Calculated properties

r²SCAN+rVV10 gives Pd2Te7 (space group R-3, no. 148) a density of 7.72 g/cm³, an energy above competing phases of 36 meV/atom, a cohesive energy of 3.13 eV/atom and a states at Fermi level of 0.50 per eV per atom.

r²SCAN predicts that YSc2Ga4 (space group I4/mmm, no. 139) has a density of 5.45 g/cm³, an energy above competing phases of 54 meV/atom, a cohesive energy of 4.03 eV/atom and a states at Fermi level of 0.65 per eV per atom.

r²SCAN predicts that BaTa8C8 (space group P-42m, no. 111) has a density of 11.18 g/cm³, an energy above competing phases of 160 meV/atom, a cohesive energy of 7.93 eV/atom and a states at Fermi level of 0.41 per eV per atom.

r²SCAN+rVV10 predicts that Zn2SbN3 (space group Imm2, no. 44) has a density of 6.38 g/cm³, an energy above competing phases of 44 meV/atom and a cohesive energy of 3.44 eV/atom.

r²SCAN predicts that B6O3N4 (space group P-62m) has a density of 2.00 g/cm³, an energy above competing phases of 10 meV/atom and a cohesive energy of 6.80 eV/atom.

r²SCAN+U+rVV10 predicts that CrOF3 (space group P41) has a density of 3.64 g/cm³ and an energy above competing phases of 171 meV/atom.

r²SCAN gives Ti4GeC2O (space group R-3m) a density of 5.41 g/cm³, an energy above competing phases of 44 meV/atom, a cohesive energy of 6.47 eV/atom and a states at Fermi level of 0.47 per eV per atom.

r²SCAN gives Ti2CO (space group P4/mmm, no. 123) a density of 5.22 g/cm³, an energy above competing phases of 91 meV/atom, a cohesive energy of 6.82 eV/atom and a states at Fermi level of 0.44 per eV per atom.

r²SCAN gives orthorhombic Co2P a density of 7.75 g/cm³, an energy above competing phases of 50 meV/atom, a cohesive energy of 4.69 eV/atom and a states at Fermi level of 0.25 per eV per atom. Experimentally, it has a density of 7.546 g/cm³ (x-ray).

r²SCAN gives SrCa2SiO5 (space group P2_1/c, no. 14) a density of 3.68 g/cm³, an energy above competing phases of 27 meV/atom and a cohesive energy of 6.02 eV/atom.

r²SCAN predicts that Ti2TaAu2N2 (space group R-3m, no. 166) has a density of 12.52 g/cm³, a cohesive energy of 5.80 eV/atom and a states at Fermi level of 0.526 per eV per atom.

r²SCAN+rVV10 predicts that HgMoTe2 (space group P-6m2, no. 187) has a density of 8.57 g/cm³ and a cohesive energy of 3.14 eV/atom.

r²SCAN gives SrZrO3 (space group R-3, no. 148) a density of 5.03 g/cm³, an energy above competing phases of 69 meV/atom and a cohesive energy of 6.72 eV/atom. In the lab, SrZrO3 (Pnma) shows a density of 5.48 g/cm³.

r²SCAN+U predicts that La2MgSiO6 (space group R-3, no. 148) has a density of 6.40 g/cm³ and an energy above competing phases of 38 meV/atom.

r²SCAN+rVV10 gives LiAl5Te4 (space group I-4, no. 82) a density of 3.68 g/cm³, an energy above competing phases of 124 meV/atom and a cohesive energy of 3.42 eV/atom.

r²SCAN gives Ba2U2O7 (space group Fd-3m, no. 227) a density of 7.54 g/cm³, an energy above competing phases of 63 meV/atom and a cohesive energy of 6.65 eV/atom.